Simulation summary

- V₃C₂ [P2₁/m]: r²SCAN mean Bader basin volume (V) 9.9 Å³, mean Bader basin volume (C) 10.7 Å³